DFT results

At the DFT-PBEsol level, Pd4Al3Pb (space group R3) shows a near-Fermi-level density of states (DOS, window half-width ≈ 0.2 eV) of 0.208 states/eV per atom.
According to RPBE, Mn2Fe2PtNi5 (space group P4mm) ([001] axis strained uniaxially by -1%) has a near-Fermi-level density of states (DOS, window half-width ≈ 0.2 eV) of 0.989 states/eV per atom, a spin polarisation in the vicinity of the Fermi level of -48.79 % and a largest local magnetic moment (spin contribution) of 3.469 μ_B.
At the DFT-PBEsol level, ScTaPd6 (space group P4/mmm) (ε = +3% along [110], all other strain components zero) (remark: doubtful) shows a near-Fermi-level density of states (DOS, window half-width ≈ 0.2 eV) of 0.256 states/eV per atom.
According to DFT (LDA), GaBAsSb (space group R3m) (in the InBAsSb lattice) has a near-Fermi-level density of states (DOS, window half-width ≈ 0.2 eV) of 0.402 states/eV per atom and an average band velocity magnitude at EF of 7.624 10⁵ m/s.